Computed values

## 4H-silicon carbide (space group P63mc), Cl-As pair (ClC–AsSi), hexagonal-site C plus hexagonal-site Si, spin moment 1 μB at q = +1, 0 μB at q = 0
DD-r²SCAN results
remark: depends on the cell's size; such values missed their lab check
vertical luminescence energy for conduction-band electron capture, initial defect charge +1: 0.40 eV
vertical photoionisation energy for electron release from charge state 0: 1.31 eV
vertical transition energy for radiative hole capture, initial charge state 0: 2.19 eV
vertical absorption energy for exciting a valence band electron to the defect at charge +1: 3.10 eV

## monoclinic zirconium dioxide, Se at the O position (SeO), O sublattice position coordinated by 3 Zr atoms, mean separation 2.09 Å, total spin magnetization 0 μB (charge state +2), 1 μB (charge state +1), metastable state of the +2 defect
DD-r²SCAN results
remark: it has rearranged away from the named sites; one charge is never the lowest (negative U); such values missed their lab check
vertical luminescence energy for conduction-band electron capture, initial defect charge +2: 1.02 eV
vertical photoionisation energy for electron release from charge state +1: 5.08 eV

## hexagonal gallium nitride, vacancy-Fe pair (VGa–FeGa), total spin moment of 2 μB in the 0 charge state and 3 μB in the -1 charge state
r2SCAN results
remark: the spin is unsure; may be a broken-symmetry spin state; such energies were too low in their lab check
vertical luminescence energy for conduction-band electron capture, initial defect charge 0: 1.05 eV
vertical photoionisation energy for electron release from charge state -1: 1.75 eV
vertical transition energy for radiative hole capture, initial charge state -1: 0.61 eV
vertical absorption energy for exciting a valence band electron to the defect at charge 0: 1.32 eV

## monoclinic hafnia (space group P21/c), N-Ti pair (N_i–Ti_Hf), total magnetic moment 0 μB for q = -1 and 1 μB for q = -2, metastable configuration at q = -1
HSE06 results
remark: one charge is never the lowest (negative U); the host also self-traps holes; such energies were too low in their lab check
vertical transition energy for radiative hole capture, initial charge state -2: 3.09 eV
vertical absorption energy for exciting a valence band electron to the defect at charge -1: 4.98 eV